MgZn7Se8 (F-43m), Ga(Zn) center, ordered alloy, 24g site, 4 Se neighbours at a mean 2.46 Å by r2SCAN (remark: this charge state isn't settled) => nearest-neighbour distance d_NN of Ga (neighbour: Se), charge 0 2.57 Å, distance of the Ga atom from the lattice site, charge 0 0.08 Å